Relaxed structures from a DFT study of the reaction Si-H* + Ge(NMe2)4 → Si-Ge(NMe2)3* + HNMe2 (ligand exchange on a hydrogen-ended surface) on Si(100)-(2×1), with one H on each dimer atom

They can include metastable forms, forms that only their symmetry keeps from distorting, and reference structures, such as a clean host or a free molecule. Many lattices were held, and may come from another functional. Learned potentials proposed many of the starting structures, and made any amorphous part.

A slab (8 C, 1 Ge, 48 H, 4 N and 56 Si atoms), relaxed in r2SCAN+rVV10 with the first 32 atoms held:
117
Lattice="10.8715 0 0 0 10.8715 0 0 0 30" pbc="T T F"
H 0.806 0.806 6.006
H 6.239 0.804 6
H 1.912 1.912 6.006
H 7.35 1.914 6
H 3.524 3.524 6.006
H 8.957 3.522 6
H 4.63 4.63 6.006
H 10.068 4.632 6
H 0.804 6.239 6
H 6.242 6.242 6.006
H 7.348 7.348 6.006
H 1.914 7.35 6
H 3.522 8.957 6
H 8.959 8.959 6.006
H 4.632 10.068 6
H 10.066 10.066 6.006
Si 0 0 6.928
Si 5.436 0 6.928
Si 2.718 2.718 6.928
Si 8.154 2.718 6.928
Si 0 5.436 6.928
Si 5.436 5.436 6.928
Si 2.718 8.154 6.928
Si 8.154 8.154 6.928
Si 4.077 1.359 8.287
Si 9.513 1.359 8.287
Si 1.359 4.077 8.287
Si 6.795 4.077 8.287
Si 4.077 6.795 8.287
Si 9.513 6.795 8.287
Si 1.359 9.513 8.287
Si 6.795 9.513 8.287
Si 8.131 0.023 9.644
Si 5.46 2.694 9.643
Si 10.849 2.741 9.643
Si 8.178 5.411 9.641
Si 2.695 5.458 9.644
Si 0.023 8.131 9.643
Si 5.414 8.177 9.642
Si 2.743 10.848 9.641
Si 1.363 1.359 10.913
Si 4.077 4.074 10.917
Si 6.796 6.792 10.913
Si 9.513 9.511 10.918
Si 6.795 1.36 11.085
Si 9.51 4.075 11.082
Si 1.358 6.795 11.083
Si 4.078 9.514 11.082
Si 0.006 0.001 12.227
Si 2.719 2.715 12.232
Si 5.439 5.433 12.229
Si 8.152 8.148 12.229
Si 5.435 0 12.485
Si 8.153 2.718 12.487
Si 10.868 5.434 12.481
Si 2.719 8.156 12.481
Si 9.593 1.28 13.717
Si 3.999 1.435 13.731
Si 1.432 3.999 13.719
Si 6.717 4.154 13.73
Si 4.155 6.718 13.714
Si 9.434 6.868 13.723
Si 6.872 9.433 13.719
Si 1.284 9.591 13.722
Si 2.208 0.507 14.948
Si 0.504 2.212 14.942
Si 4.92 3.234 14.941
Si 3.219 4.935 14.932
Si 7.644 5.945 14.948
Si 5.938 7.647 14.94
Si 10.365 8.66 14.933
Si 8.665 10.361 14.926
H 2.584 0.127 16.344
H 0.123 2.6 16.333
H 5.276 2.878 16.345
H 2.844 5.315 16.327
H 8.022 5.565 16.343
H 5.54 8.025 16.329
H 10.743 8.285 16.329
H 8.303 10.724 16.328
H 6.005 0.285 16.779
H 7.832 2.121 16.847
H 7.79 8.909 17.616
H 10.057 0.357 17.702
C 6.082 0.291 17.88
C 7.783 2.004 17.943
H 5.328 1.007 18.249
H 5.818 10.167 18.243
N 7.425 0.645 18.291
H 7.048 2.739 18.312
H 8.762 2.261 18.356
H 7.313 7.388 18.391
H 9.011 7.901 18.424
C 7.969 8.265 18.481
H 0.177 9.977 18.481
C 10.671 0.138 18.579
H 0.671 0.808 18.557
N 7.685 8.975 19.715
N 9.913 0.348 19.8
Ge 8.135 10.754 19.804
H 7.295 7.295 20.914
H 9.004 7.768 20.884
C 7.972 8.16 20.884
H 0.213 9.849 20.944
C 10.687 0.006 20.982
H 0.673 0.685 21.079
H 5.387 0.84 21.207
H 7.125 2.57 21.292
N 7.481 0.465 21.422
H 5.854 10.005 21.364
H 8.82 2.085 21.505
C 6.09 0.145 21.699
C 7.793 1.84 21.782
H 7.83 8.739 21.799
H 10.074 0.098 21.881
H 5.902 0.202 22.78
H 7.686 1.975 22.866

A slab (6 C, 1 Ge, 41 H, 3 N and 56 Si atoms), relaxed in r2SCAN+rVV10 with the first 32 atoms held:
107
Lattice="10.8715 0 0 0 10.8715 0 0 0 30" pbc="T T F"
H 0.806 0.806 6.005
H 6.239 0.804 6
H 1.912 1.912 6.005
H 7.35 1.914 6
H 3.524 3.524 6.005
H 8.957 3.522 6
H 4.63 4.63 6.005
H 10.068 4.632 6
H 0.804 6.239 6
H 6.242 6.242 6.005
H 7.348 7.348 6.005
H 1.914 7.35 6
H 3.522 8.957 6
H 8.959 8.959 6.005
H 4.632 10.068 6
H 10.066 10.066 6.005
Si 0 0 6.928
Si 5.436 0 6.928
Si 2.718 2.718 6.928
Si 8.154 2.718 6.928
Si 0 5.436 6.928
Si 5.436 5.436 6.928
Si 2.718 8.154 6.928
Si 8.154 8.154 6.928
Si 4.077 1.359 8.287
Si 9.513 1.359 8.287
Si 1.359 4.077 8.287
Si 6.795 4.077 8.287
Si 4.077 6.795 8.287
Si 9.513 6.795 8.287
Si 1.359 9.513 8.287
Si 6.795 9.513 8.287
Si 8.129 0.024 9.642
Si 5.462 2.692 9.643
Si 10.847 2.742 9.641
Si 8.176 5.412 9.643
Si 2.695 5.458 9.641
Si 0.021 8.132 9.642
Si 5.412 8.178 9.641
Si 2.741 10.849 9.644
Si 1.356 1.361 10.914
Si 4.078 4.073 10.912
Si 6.794 6.797 10.914
Si 9.509 9.514 10.917
Si 6.796 1.357 11.087
Si 9.509 4.071 11.083
Si 1.359 6.795 11.078
Si 4.081 9.515 11.083
Si 10.864 0.006 12.23
Si 2.718 2.717 12.226
Si 5.436 5.434 12.223
Si 8.147 8.158 12.232
Si 8.154 2.711 12.494
Si 10.869 5.434 12.473
Si 2.719 8.156 12.474
Si 5.442 10.869 12.493
Si 9.588 1.273 13.744
Si 3.998 1.436 13.723
Si 1.43 3.999 13.712
Si 6.715 4.155 13.722
Si 4.154 6.721 13.709
Si 9.433 6.868 13.707
Si 6.878 9.434 13.744
Si 1.283 9.593 13.706
Si 2.204 0.507 14.932
Si 0.515 2.213 14.942
Si 4.909 3.243 14.928
Si 3.212 4.941 14.923
Si 7.645 5.947 14.932
Si 5.939 7.635 14.942
Si 10.365 8.66 14.91
Si 8.656 10.366 14.996
H 8.175 2.413 16.045
H 5.728 10.842 16.031
H 2.558 0.132 16.332
H 0.184 2.584 16.347
H 5.262 2.889 16.332
H 2.839 5.317 16.32
H 8.02 5.59 16.331
H 5.566 7.962 16.347
H 10.786 8.243 16.276
C 8.294 2.674 17.103
H 4.613 10.008 17.121
C 5.461 10.706 17.086
H 8.997 3.518 17.157
Ge 8.289 10.712 17.364
H 5.101 0.807 17.464
H 7.318 3.038 17.466
N 6.578 10.185 17.84
N 8.794 1.55 17.86
H 9.691 7.599 18.067
H 0.538 9.337 18.082
H 0.062 0.151 18.376
H 7.998 8.052 18.353
N 9.339 9.662 18.439
C 9.03 8.263 18.645
C 10.733 9.987 18.659
C 8.869 1.853 19.28
C 6.263 10.083 19.255
H 5.477 9.331 19.411
H 9.618 2.637 19.459
H 5.897 0.164 19.673
H 7.908 2.217 19.682
H 9.146 7.994 19.706
H 0.123 9.867 19.722
H 9.16 0.966 19.846
H 7.144 9.78 19.823

A slab (6 C, 1 Ge, 41 H, 3 N and 56 Si atoms), relaxed in r2SCAN+rVV10 with the first 32 atoms held:
107
Lattice="10.8715 0 0 0 10.8715 0 0 0 30" pbc="T T F"
H 0.806 0.806 6.005
H 6.239 0.804 6
H 1.912 1.912 6.005
H 7.35 1.914 6
H 3.524 3.524 6.005
H 8.957 3.522 6
H 4.63 4.63 6.005
H 10.068 4.632 6
H 0.804 6.239 6
H 6.242 6.242 6.005
H 7.348 7.348 6.005
H 1.914 7.35 6
H 3.522 8.957 6
H 8.959 8.959 6.005
H 4.632 10.068 6
H 10.066 10.066 6.005
Si 0 0 6.928
Si 5.436 0 6.928
Si 2.718 2.718 6.928
Si 8.154 2.718 6.928
Si 0 5.436 6.928
Si 5.436 5.436 6.928
Si 2.718 8.154 6.928
Si 8.154 8.154 6.928
Si 4.077 1.359 8.287
Si 9.513 1.359 8.287
Si 1.359 4.077 8.287
Si 6.795 4.077 8.287
Si 4.077 6.795 8.287
Si 9.513 6.795 8.287
Si 1.359 9.513 8.287
Si 6.795 9.513 8.287
Si 8.13 0.024 9.642
Si 5.462 2.691 9.642
Si 10.847 2.741 9.641
Si 8.176 5.412 9.643
Si 2.696 5.458 9.641
Si 0.021 8.132 9.642
Si 5.412 8.178 9.641
Si 2.741 10.849 9.644
Si 1.356 1.361 10.914
Si 4.079 4.073 10.912
Si 6.794 6.797 10.913
Si 9.509 9.514 10.916
Si 6.796 1.356 11.088
Si 9.509 4.071 11.083
Si 1.36 6.795 11.077
Si 4.082 9.515 11.083
Si 10.864 0.005 12.229
Si 2.719 2.717 12.227
Si 5.437 5.434 12.224
Si 8.147 8.158 12.231
Si 8.154 2.711 12.494
Si 10.87 5.434 12.471
Si 2.72 8.156 12.474
Si 5.442 10.869 12.494
Si 9.588 1.273 13.742
Si 3.998 1.437 13.725
Si 1.431 4.001 13.71
Si 6.716 4.154 13.723
Si 4.156 6.721 13.709
Si 9.434 6.868 13.705
Si 6.879 9.433 13.744
Si 1.284 9.594 13.705
Si 2.201 0.509 14.932
Si 0.513 2.216 14.939
Si 4.909 3.244 14.93
Si 3.212 4.943 14.923
Si 7.649 5.945 14.931
Si 5.942 7.633 14.943
Si 10.367 8.659 14.91
Si 8.658 10.366 14.996
H 5.746 10.87 15.993
H 8.22 2.433 16.066
H 2.548 0.134 16.333
H 0.179 2.588 16.342
H 5.26 2.891 16.334
H 2.84 5.319 16.32
H 8.028 5.588 16.33
H 5.568 7.956 16.349
H 10.787 8.241 16.275
H 4.615 9.995 17.037
C 5.451 10.709 17.037
C 8.296 2.671 17.134
H 8.977 3.528 17.232
H 5.063 0.797 17.421
Ge 8.279 10.71 17.364
H 7.299 3.006 17.472
N 6.557 10.199 17.813
N 8.798 1.541 17.884
H 9.639 7.58 18.059
H 0.504 9.305 18.113
H 7.948 8.048 18.332
H 0.037 0.12 18.419
N 9.303 9.643 18.447
C 8.978 8.246 18.637
C 10.696 9.954 18.689
C 6.213 10.079 19.219
C 8.815 1.824 19.31
H 5.427 9.322 19.351
H 9.527 2.634 19.52
H 5.832 0.154 19.639
H 7.829 2.145 19.687
H 9.081 7.966 19.697
H 0.071 9.821 19.753
H 7.084 9.775 19.804
H 9.123 0.941 19.874

A slab (6 C, 1 Ge, 41 H, 3 N and 56 Si atoms), relaxed in r2SCAN+rVV10 with the first 32 atoms held:
107
Lattice="10.8715 0 0 0 10.8715 0 0 0 30" pbc="T T F"
H 0.806 0.806 6.005
H 6.239 0.804 6
H 1.912 1.912 6.005
H 7.35 1.914 6
H 3.524 3.524 6.005
H 8.957 3.522 6
H 4.63 4.63 6.005
H 10.068 4.632 6
H 0.804 6.239 6
H 6.242 6.242 6.005
H 7.348 7.348 6.005
H 1.914 7.35 6
H 3.522 8.957 6
H 8.959 8.959 6.005
H 4.632 10.068 6
H 10.066 10.066 6.005
Si 0 0 6.928
Si 5.436 0 6.928
Si 2.718 2.718 6.928
Si 8.154 2.718 6.928
Si 0 5.436 6.928
Si 5.436 5.436 6.928
Si 2.718 8.154 6.928
Si 8.154 8.154 6.928
Si 4.077 1.359 8.287
Si 9.513 1.359 8.287
Si 1.359 4.077 8.287
Si 6.795 4.077 8.287
Si 4.077 6.795 8.287
Si 9.513 6.795 8.287
Si 1.359 9.513 8.287
Si 6.795 9.513 8.287
Si 8.128 0.022 9.642
Si 5.464 2.689 9.639
Si 10.849 2.742 9.643
Si 8.177 5.412 9.645
Si 2.694 5.458 9.639
Si 0.021 8.133 9.64
Si 5.414 8.179 9.643
Si 2.741 10.848 9.646
Si 1.354 1.358 10.919
Si 4.08 4.072 10.902
Si 6.799 6.8 10.918
Si 9.508 9.512 10.916
Si 6.794 1.353 11.086
Si 9.51 4.073 11.086
Si 1.357 6.798 11.075
Si 4.084 9.517 11.088
Si 10.852 0.006 12.232
Si 2.732 2.711 12.22
Si 5.433 5.435 12.214
Si 8.159 8.155 12.244
Si 8.15 2.708 12.488
Si 10.87 5.442 12.474
Si 2.716 8.158 12.473
Si 5.445 10.869 12.504
Si 9.57 1.271 13.75
Si 4.004 1.44 13.737
Si 1.443 4.003 13.688
Si 6.71 4.15 13.704
Si 4.148 6.715 13.703
Si 9.443 6.873 13.734
Si 1.276 9.594 13.702
Si 6.889 9.432 13.752
Si 2.192 0.51 14.923
Si 0.511 2.224 14.903
Si 4.926 3.246 14.943
Si 3.216 4.934 14.923
Si 7.644 5.923 14.927
Si 5.938 7.622 14.927
Si 10.381 8.669 14.946
Si 8.659 10.367 15.03
H 5.67 10.787 15.96
H 2.514 0.116 16.326
H 0.192 2.66 16.286
H 5.329 2.916 16.34
H 2.829 5.317 16.314
H 8.002 5.529 16.323
H 5.546 7.968 16.324
H 10.812 8.285 16.322
H 8.28 8.088 16.865
C 5.453 0.133 17.012
H 4.587 0.805 17.035
Ge 8.276 0.067 17.368
H 5.146 10.061 17.497
H 8.002 2.903 17.648
H 9.709 3.394 17.603
N 6.581 0.773 17.651
C 8.322 8.137 17.958
N 9.352 1.363 18.08
H 0.574 1.662 18.123
C 8.976 2.756 18.121
H 9.054 7.385 18.288
H 7.332 7.828 18.336
N 8.709 9.458 18.393
H 0.024 0.02 18.522
C 10.659 1.081 18.627
C 6.262 1.106 19.031
H 5.459 1.856 19.055
H 8.91 3.121 19.159
H 7.132 1.524 19.54
H 5.914 0.232 19.607
H 10.705 1.335 19.699
C 8.711 9.579 19.838
H 8.916 10.609 20.136
H 9.493 8.939 20.273
H 7.75 9.278 20.288

A slab (6 C, 1 Ge, 41 H, 3 N and 56 Si atoms), relaxed in r2SCAN+rVV10 with the first 32 atoms held:
107
Lattice="10.8715 0 0 0 10.8715 0 0 0 30" pbc="T T F"
H 0.806 0.806 6.006
H 6.239 0.804 6
H 1.912 1.912 6.006
H 7.35 1.914 6
H 3.524 3.524 6.006
H 8.957 3.522 6
H 4.63 4.63 6.006
H 10.068 4.632 6
H 0.804 6.239 6
H 6.242 6.242 6.006
H 7.348 7.348 6.006
H 1.914 7.35 6
H 3.522 8.957 6
H 8.959 8.959 6.006
H 4.632 10.068 6
H 10.066 10.066 6.006
Si 0 0 6.928
Si 5.436 0 6.928
Si 2.718 2.718 6.928
Si 8.154 2.718 6.928
Si 0 5.436 6.928
Si 5.436 5.436 6.928
Si 2.718 8.154 6.928
Si 8.154 8.154 6.928
Si 4.077 1.359 8.287
Si 9.513 1.359 8.287
Si 1.359 4.077 8.287
Si 6.795 4.077 8.287
Si 4.077 6.795 8.287
Si 9.513 6.795 8.287
Si 1.359 9.513 8.287
Si 6.795 9.513 8.287
Si 8.13 0.024 9.643
Si 5.462 2.692 9.643
Si 10.847 2.742 9.641
Si 8.177 5.412 9.643
Si 2.696 5.458 9.642
Si 0.022 8.132 9.643
Si 5.413 8.178 9.641
Si 2.742 10.849 9.644
Si 1.356 1.361 10.915
Si 4.079 4.074 10.913
Si 6.793 6.797 10.914
Si 9.509 9.514 10.917
Si 6.797 1.358 11.089
Si 9.509 4.071 11.084
Si 1.359 6.795 11.079
Si 4.082 9.516 11.084
Si 10.866 0.005 12.23
Si 2.718 2.717 12.227
Si 5.437 5.434 12.225
Si 8.147 8.158 12.232
Si 5.442 -0.001 12.494
Si 8.155 2.712 12.496
Si 10.869 5.433 12.474
Si 2.72 8.155 12.474
Si 9.591 1.273 13.743
Si 3.999 1.437 13.725
Si 1.431 3.999 13.712
Si 6.715 4.155 13.725
Si 4.155 6.721 13.71
Si 9.432 6.867 13.706
Si 6.878 9.435 13.744
Si 1.284 9.592 13.707
Si 2.206 0.506 14.934
Si 0.516 2.212 14.944
Si 4.909 3.243 14.931
Si 3.211 4.942 14.924
Si 7.646 5.947 14.934
Si 5.939 7.636 14.944
Si 10.367 8.657 14.91
Si 8.659 10.364 14.994
H 8.191 2.412 16.026
H 5.735 10.838 16.029
H 2.559 0.131 16.334
H 0.185 2.582 16.349
H 5.26 2.891 16.336
H 2.837 5.319 16.321
H 8.02 5.593 16.334
H 5.566 7.964 16.348
H 10.786 8.239 16.276
C 8.302 2.679 17.084
H 8.996 3.53 17.138
H 4.622 10.008 17.126
C 5.466 10.71 17.085
H 7.32 3.035 17.44
Ge 8.296 10.721 17.36
H 5.101 0.812 17.453
N 8.809 1.562 17.848
N 6.586 10.203 17.846
H 9.679 7.61 18.075
H 0.54 9.343 18.075
H 0.072 0.159 18.377
H 7.991 8.076 18.375
N 9.344 9.677 18.443
C 9.027 8.281 18.657
C 10.74 9.994 18.658
C 8.867 1.872 19.267
C 6.274 10.129 19.264
H 9.592 2.68 19.444
H 5.477 9.391 19.434
H 5.919 0.222 19.666
H 7.895 2.211 19.663
H 9.151 8.016 19.718
H 0.133 9.869 19.719
H 9.182 0.999 19.84
H 7.151 9.824 19.837

A slab (6 C, 1 Ge, 41 H, 3 N and 56 Si atoms), relaxed in r2SCAN+rVV10 with the first 32 atoms held:
107
Lattice="10.8715 0 0 0 10.8715 0 0 0 30" pbc="T T F"
H 0.806 0.806 6.006
H 6.239 0.804 6
H 1.912 1.912 6.006
H 7.35 1.914 6
H 3.524 3.524 6.006
H 8.957 3.522 6
H 4.63 4.63 6.006
H 10.068 4.632 6
H 0.804 6.239 6
H 6.242 6.242 6.006
H 7.348 7.348 6.006
H 1.914 7.35 6
H 3.522 8.957 6
H 8.959 8.959 6.006
H 4.632 10.068 6
H 10.066 10.066 6.006
Si 0 0 6.928
Si 5.436 0 6.928
Si 2.718 2.718 6.928
Si 8.154 2.718 6.928
Si 0 5.436 6.928
Si 5.436 5.436 6.928
Si 2.718 8.154 6.928
Si 8.154 8.154 6.928
Si 4.077 1.359 8.287
Si 9.513 1.359 8.287
Si 1.359 4.077 8.287
Si 6.795 4.077 8.287
Si 4.077 6.795 8.287
Si 9.513 6.795 8.287
Si 1.359 9.513 8.287
Si 6.795 9.513 8.287
Si 8.13 0.024 9.643
Si 5.462 2.692 9.643
Si 10.848 2.742 9.641
Si 8.177 5.412 9.643
Si 2.696 5.458 9.641
Si 0.022 8.132 9.643
Si 5.413 8.178 9.641
Si 2.742 10.849 9.644
Si 1.357 1.361 10.915
Si 4.078 4.073 10.912
Si 6.795 6.797 10.914
Si 9.509 9.514 10.917
Si 6.797 1.357 11.088
Si 9.509 4.071 11.084
Si 1.36 6.795 11.078
Si 4.082 9.515 11.083
Si 10.865 0.006 12.23
Si 2.719 2.716 12.227
Si 5.437 5.434 12.223
Si 8.148 8.158 12.232
Si 8.155 2.711 12.494
Si 10.87 5.434 12.473
Si 2.72 8.156 12.474
Si 5.443 10.869 12.494
Si 9.59 1.274 13.743
Si 4 1.436 13.725
Si 1.431 4 13.711
Si 6.715 4.155 13.722
Si 4.155 6.721 13.709
Si 9.434 6.868 13.708
Si 6.88 9.434 13.744
Si 1.284 9.593 13.706
Si 2.204 0.508 14.932
Si 0.515 2.214 14.942
Si 4.91 3.244 14.929
Si 3.212 4.943 14.923
Si 7.647 5.945 14.932
Si 5.94 7.634 14.943
Si 10.368 8.66 14.912
Si 8.659 10.366 14.996
H 5.748 0.005 16.007
H 8.225 2.419 16.047
H 2.555 0.133 16.333
H 0.183 2.585 16.346
H 5.264 2.893 16.334
H 2.838 5.319 16.319
H 8.021 5.587 16.331
H 5.568 7.96 16.348
H 10.789 8.245 16.278
C 8.309 2.668 17.112
H 4.62 10.004 17.055
C 5.458 10.715 17.052
H 8.994 3.523 17.197
H 5.076 0.803 17.44
Ge 8.286 10.709 17.363
H 7.316 3.01 17.452
N 6.567 10.199 17.821
N 8.808 1.542 17.87
H 9.661 7.582 18.055
H 0.516 9.313 18.122
H 7.965 8.041 18.312
H 0.043 0.124 18.437
N 9.313 9.642 18.443
C 8.991 8.243 18.628
C 10.703 9.956 18.698
C 6.231 10.078 19.229
C 8.827 1.835 19.294
H 5.443 9.323 19.365
H 9.542 2.643 19.501
H 5.856 0.153 19.653
H 7.842 2.162 19.669
H 9.084 7.961 19.688
H 0.069 9.815 19.763
H 7.104 9.769 19.807
H 9.131 0.954 19.863
